compound	case	theory	remark	result
clean TiN (100) facet	MoCl5 adsorbed on a full inhibitor layer of benzoic acid (bound by PhCOOH → C7H5O2* + ½ H2; 5.6 per nm²), in-plane cell area 1.78 nm², pressure of the gas 10 Pa	transition-state theory on rev-vdW-DF2//r2SCAN+rVV10	not checked against measurements; each molecule is taken to wait as the bound ion; the adsorbed precursor is ionized, so this holds only at about one per cell; with estimated vibrations	log10 of the equilibrium fractional coverage by the intact molecule at 400 °C, ignoring reactions -1.5
amorphous HfO2 with 6.7 OH per nm²	diethylzinc adsorbed on a full inhibitor layer of butanethiol (bound by BuSH + OH* → C4H9S* + H2O; 3.3 per nm²), 1.19 nm² cell, gas at 10 Pa	transition-state theory on HSE06-D3(BJ)//r2SCAN+rVV10	not checked against measurements; one patch of a glass that a learned potential made; with estimated vibrations	log10 of the equilibrium fractional coverage by the intact molecule at 250 °C, ignoring reactions -7.6